Simulation summary

DFT-PBE run on AlAs2In2Sb in Imm2, (100) surface plane, 6.5 Å slab finished: E_vac − E_CBM = 4.5 eV
GW (G0W0 from PBE) run on ordered CaHf0.5Zr0.5S3 in R3 finished: calculated Eg = 2.7 eV